Task: estimate the r2SCAN meta-GGA result for GdLuSc2Al4 (space group Pmmm).
Answer: enthalpy of formation -0.43 eV atom⁻¹

Task: estimate the HSEsol result for CaCdS2 (space group P3m1).
Answer: theoretical energy band gap 2.59 eV

Q: What does r2SCAN meta-GGA give for TbRh2Ge2 (space group I4/mmm)?
A: The enthalpy of formation is -0.97 eV atom⁻¹.

Task: estimate the r2SCAN meta-GGA result for NiPO4 (space group P3121) (remark: the magnetic order is undecided).
Answer: highest magnetic moment on any atom 1.96 μ_B, μ0M 0.45 T and energy change from FM to the most stable non-FM ordering 0.0 meV per magnetic atom

Q: What does r2SCAN meta-GGA give for YNi4Au (space group F-43m)?
A: The highest magnetic moment on any atom is 0.42 μ_B, the μ0M is 0.19 T, the magnitude of the spin polarization at the Fermi level is 72 % and the energy change from FM to the most stable non-FM ordering is 9 meV per magnetic atom.

Q: What does r2SCAN meta-GGA give for YGaSi (space group I-4m2)?
A: The enthalpy of formation is -0.72 eV atom⁻¹.

Q: What does r2SCAN meta-GGA give for LiSi2BO6 (space group I-4)?
A: The magnetization M is 0.00 μB/atom.

Task: estimate the r²SCAN+U result for BeMnO3 (space group C2/m).
Answer: enthalpy of formation -2.28 eV atom⁻¹